DFT results

GaGeO3 in P-31m, #162; r2SCAN meta-GGA; single-particle level of the hole polaron measured from the VBM 1.08 eV; self-trapping energy of the hole polaron 0.25 eV
olivine-type Ca2GeO4, ion: H, by: interstitial, directions: 1; a search for hops corrected in HSE06 (with a learned potential, which alone relaxed some or all structures); HSE06-calculated migration energy Em of H_i along the easiest route 0.39 eV
Sr2PdIn3 in Cm, #8, (40-3) facet; r2SCAN meta-GGA; specific surface energy 0.7 J/m2
Ta2W2O11 in R-3m, #166; r²SCAN+rVV10; E_f -2.7 eV/atom
orthorhombic CaTiO3; r2SCAN meta-GGA; crystal elongation from the Wulff construction 1; ECS flatness 1; surface area fraction of the dominant form on the equilibrium crystal shape 46 %; Wulff-shape surface energy Σγ_hkl A_hkl/ΣA_hkl 1.17 J/m2; formation energy of a 5 nm nanoparticle -3.357 eV/atom; sphericity of the Wulff shape 0.939
Ti4MoCo3 in P4/mmm, #123; r2SCAN meta-GGA (remark: the magnetic order is undecided); net magnetic moment μ 0.3 μ_B/atom
Li4Mn2Si3O10 in C2/c, #15, (001) facet; r²SCAN+U; valence band maximum below the vacuum level 5.6 eV
Cd8Si9Sb15 in C2, no spin; HSEsol; average volume per atom 29 Å3/atom
CdTe; HSE06 hybrid DFT; computed band gap 1.5 eV; vs observed: band gap = 1.45 eV (bulk)
Zr2V3Si4 in P21/c, (100) surface; RPBE (remark: on (100), C next to Si, V and Zr, O to V and Zr, at a higher saddle than the lowest, with the bond at 1.78 Å); transition-state energy ETS for dissociative adsorption of CO with the RPBE functional 0.13 eV
HfO2 in Pca21, #29; r2SCAN meta-GGA; single-particle level of the hole polaron measured from the VBM 1.63 eV; self-trapping energy of the hole polaron 0.57 eV; O-centered hole polaron level depth 1.63 eV
Rb2HgSnSe4 in I-42m, #121, (110) facet; the study of adsorption in HSE06+D4 (starting from r²SCAN+rVV10's structures); E_ads(H) from HSE06+D4 0.99 eV